| formula | symmetry | functional | remark | formation enthalpy [eV per atom] | experiment |
|---|---|---|---|---|---|
| La4RuIrAg2 | Pm | vdW-DF-C09 | - | -0.37 | - |
| Sn2GeC5 | No. 156 | DFT (LDA) | - | 1.17 | - |
| AgAuCuPSe4 | No. 82 | LAK | doubtful: it includes the strain energy of another functional's geometry | -0.13 | - |
| ScY2N3 | No. 71 | DFT (LDA) | doubtful: it includes the strain energy of another functional's geometry | -2.10 | - |
| CuSn2 | Fm-3m | RPA@r²SCAN | - | 0.04 | - |
| IrNi3 | No. 221 | DFT-r2SCAN | - | 0.08 | - |
| AlInGaBSb4 | No. 6 | DFT-r2SCAN | - | 0.02 | - |
| Hf2Mo2C3N | No. 47 | DFT-PBEsol | - | -0.61 | - |
| VHf2S2Se4 | No. 5 | r²SCAN+rVV10 | - | -1.37 | - |
| Mg4ZnCdSe6 | No. 12 | MACE-MPA-0 (machine-learned potential) | - | -0.96 | - |
| LaScCu2O4 | No. 164 | SevenNet-l3i5+D3(BJ) (machine-learned potential) | - | -2.23 | - |
| KZnAs | P63/mmc | DFT-PBEsol | - | -0.44 | - |
| Sc3Ga | No. 221 | DFT-PBEsol | - | -0.34 | - |
| FrBr2 | No. 12 | DFT-HSE06 | - | -1.33 | - |
| LaGe2 | R-3m | DFT-r2SCAN | - | -0.63 | - |
| InAuSn | No. 216 | WC | - | -0.22 | - |
| AuAl3As2Se2 | No. 115 | DFT-r2SCAN | - | -0.58 | - |
| NaCaAs | No. 216 | RPA@r²SCAN | - | -1.00 | - |
| Pb3Bi2Se6 | R-3m | rVV10 | - | -0.49 | - |
| ordered Ga0.5Al1.5BAs3 | No. 156 | r²SCAN+D3(BJ) | - | -0.23 | - |
| RuNi3Al4 | Im-3m | rMS-RPBEl | - | -0.71 | - |
| In5NP3As | R3m | optB88-vdW | doubtful: it includes the strain energy of another functional's geometry | -0.06 | - |
| Sr4MgAg | No. 123 | DFT-PBEsol | - | -0.09 | - |
| Hf4C2AsTe | No. 187 | DFT-PBEsol | - | -0.98 | - |
| tin dioxide | No. 87 | SevenNet-0+D3(BJ) (machine-learned potential) | - | -1.69 | SnO2 (tetragonal, P42/mnm): formation enthalpy = -580.7 kJ/mol, or -2.006 eV/atom (298 K) |
| Ga3AlAs3P | R3m | PET-MAD-S 1.6 (machine-learned potential) | - | -0.50 | - |
| ordered In0.625Al0.25Ga0.125N | No. 8 | DFT-r2SCAN | - | -0.48 | - |
| ordered PdSe0.75S1.25 | No. 156 | PET-OMat-S (machine-learned potential) | doubtful: it includes the strain energy of another functional's geometry | -0.21 | - |
| YCu2Sn | No. 225 | PET-OMAD-S (machine-learned potential) | - | -0.41 | - |
| Mg2Co3Ga | No. 166 | DFT-r2SCAN | - | -0.16 | - |
| La2Co3AgSi4 | No. 21 | DFT-r2SCAN | - | -0.57 | - |
| Ti3TaNb2W3Al3 | No. 44 | DFT-HSE06 | - | -0.24 | - |